| Formula | Symmetry | Case | Theory | Remark | Net moment [μB/atom] |
|---|---|---|---|---|---|
| VCo3N | Pm-3m | - | WC | - | 0.9 |
| PtNi2 | - | (001) film, about 12 Å thick ({110} on the underlying cubic axes) | r2SCAN | - | 0.7 |
| beta-MnNi (110) | - | 10.1 Å thick | PBEsol | - | 2.2 |
| NiCo3O6 | R3, No. 146 | - | PBEsol | - | 0.1 |
| FeMo2 | - | (001) thin film, ≈13-Å-thick layer, film plane {110} in the underlying cubic frame, outermost Mo exchanged for Re | PBEsol | - | 0.8 |
| β-MnO2 | P42/mnm | (100) surface, 4.5 Å film | PBEsol | not the ground state | 1.0 |
| Cu2CoRu | P3m1, No. 156 | - | PBEsol | - | 0.3 |
| CdCrSTe | P3m1, No. 156 | - | PBEsol | - | 0.9 |
| Mn2ZnAl | P4/mmm | (110) surface, 3.8 Å film | PBEsol | - | 1.7 |
| NiFeB2 | Amm2, No. 38 | - | PBEsol | - | 0.2 |
| MnSb | - | (10-10) film, about 10 Å thick, with Bi for the outermost Sb | PBEsol | - | 1.5 |
| Co2Ru (0001) | P-3m1, No. 164 | 12.5 Å thick | vdW-DF-C09 | - | 1.0 |
| TiGeSb | - | (100) film, about 7 Å thick, with Lu for the outermost Sb | PBEsol | - | 0.1 |
| RuFeCl6 | R3 | sheet, 1 layer | rev-vdW-DF2 | doubtful | 0.5 |
| Co3Si | P63/mmc, No. 194 | - | LDA | - | 0.0 |
| RhCoAl2 | P4/mmm | - | WC | - | 0.1 |